{"formula": "gas-phase oxidative addition Rh(EtCp) + CH3OH → RhH(CH3O)(EtCp)", "xc": "ωB97X-D3(BJ)", "r(O···H) in the product (cleaved bond) [Å]": 2.46, "Mayer bond order (MBO) of the cleaved O–H bond in the product": 0.02, "newly formed Rh–O bond distance in the product [Å]": 1.90, "Mayer bond order of the new Rh-O bond in the product": 0.76, "newly formed Rh–H bond distance in the product [Å]": 1.56, "Mayer bond order of the new Rh-H bond in the product": 0.92}